Computed values

1. Al(CH3)3 adsorbed on the bare Re(0001) surface, coverage 0.95 per nm², intact: rev-vdW-DF2 shortest adsorbate–surface Al–Re distance 2.61 Å